First-principles data

CsZn2AlTe4 [P3221, #154] / HSE06+D3 / computed least direct gap 2.11 eV / computed band gap with spin-orbit coupling 1.84 eV / density 5.37 g/cm³ / energy above competing phases 98 meV/atom
Hg2P2Se6 [C2/c] / r2SCAN+rVV10 / formation energy -0.16 eV per atom
Ir3Pb7 [Im-3m, #229], no spin / r2SCAN / formation energy 0.08 eV per atom
Sr2Ag5Zn5 [Pmmm, #47], neutral Zn vacancy, Zn-rich / r2SCAN / formation energy 0.86 eV
SrIn2S4 [I422] / r2SCAN+rVV10 / bulk modulus 38 GPa
Mn2Au2OS3 [P-6m2, #187] / r2SCAN / formation energy -0.74 eV per atom
Tl2Pd3Se4 [Fmmm, #69] / r2SCAN+rVV10 / computed band gap 0.16 eV
Mg2CdTeSe2 [Imm2, #44] / r2SCAN / bulk modulus 45 GPa